Relaxed structures from a DFT study of O on Te's site in free-standing monolayer 2H-WTe2

They can include metastable forms and reference structures, such as a clean host or a free molecule. Learned potentials proposed many of the starting structures, and made any amorphous part.

A slab (OTe71W36, charge -1, net moment 1 μB), relaxed in HSE06:
108
Lattice="21.1208 0 0 -10.5604 18.2912 0 0 0 20" pbc="T T F"
Te -0.077 1.988 7.97
Te 17.565 2.033 8.325
Te -1.773 5.036 8.335
Te 8.783 17.244 8.325
Te -8.846 17.286 8.335
Te 5.25 17.257 8.349
Te 7.057 2.036 8.372
Te 10.56 2.033 8.404
Te 14.065 2.027 8.392
Te 3.514 2.103 8.402
Te 1.818 5.042 8.401
Te 5.327 5.107 8.363
Te 8.814 5.08 8.437
Te 12.319 5.081 8.425
Te 15.825 5.08 8.371
Te -3.519 8.112 8.405
Te 0.004 8.114 8.351
Te 3.532 8.142 8.373
Te 7.047 8.141 8.438
Te 10.563 8.131 8.418
Te 14.078 8.13 8.424
Te -5.287 11.174 8.406
Te -1.768 11.169 8.405
Te 1.756 11.164 8.42
Te 5.28 11.178 8.405
Te 8.799 11.177 8.425
Te 12.319 11.176 8.425
Te -7.055 14.236 8.404
Te -3.531 14.224 8.405
Te -0.011 14.22 8.391
Te 3.505 14.217 8.402
Te 7.027 14.216 8.393
Te 10.551 14.213 8.371
Te -5.292 17.287 8.35
Te -1.774 17.278 8.419
Te 1.744 17.267 8.402
W -0.067 0.181 10.026
W -1.637 2.901 10.026
W 1.432 2.86 10.021
W -0.018 6.075 10.119
W -7.069 18.287 10.119
W 7.026 18.283 10.113
W 6.993 0.018 10.182
W 10.561 0.01 10.201
W 8.8 3.016 10.209
W 12.32 3.035 10.206
W 5.364 3.117 10.175
W 15.844 3.055 10.162
W 17.601 6.039 10.162
W 3.621 6.135 10.175
W 7.034 6.093 10.213
W 10.574 6.113 10.223
W 14.1 6.085 10.205
W -5.273 9.145 10.205
W -1.734 9.117 10.181
W 1.753 9.095 10.183
W 8.821 9.15 10.223
W 12.314 9.142 10.221
W 5.252 9.161 10.209
W -7.037 12.202 10.205
W -3.534 12.186 10.2
W -0.015 12.199 10.196
W 3.529 12.19 10.201
W 7.028 12.201 10.207
W 10.559 12.217 10.206
W -1.763 15.227 10.196
W 1.741 15.232 10.196
W 8.808 15.242 10.162
W -5.292 15.28 10.181
W 5.273 15.257 10.179
W 12.27 15.271 10.162
W 3.529 18.279 10.179
O -0.12 1.964 11.028
Te 3.394 2.093 11.825
Te 1.749 4.943 11.825
Te 17.692 2.024 11.893
Te -1.705 4.925 11.885
Te -8.908 17.401 11.885
Te 8.839 17.359 11.893
Te 7.02 2.027 12.007
Te 10.564 2.025 12.01
Te 14.112 2.02 11.975
Te 5.288 5.085 12.017
Te 8.803 5.069 11.996
Te 12.336 5.071 12.002
Te 15.868 5.054 11.987
Te -3.492 8.076 11.964
Te 0.002 8.05 11.97
Te 3.505 8.114 12.007
Te 7.032 8.137 11.996
Te 10.565 8.132 12.03
Te 14.094 8.121 12.001
Te 1.75 11.148 11.969
Te -5.282 11.177 12.004
Te -1.764 11.152 11.982
Te 5.275 11.184 12.01
Te 8.799 11.197 12.003
Te 12.32 11.194 12.001
Te -3.545 14.237 11.981
Te -0.01 14.221 12.002
Te 3.52 14.232 11.983
Te -7.073 14.278 11.964
Te 7.045 14.26 11.975
Te 10.551 14.264 11.987
Te -5.348 17.317 11.969
Te -1.791 17.281 11.969
Te 1.765 17.272 11.983
Te 5.309 17.291 11.964
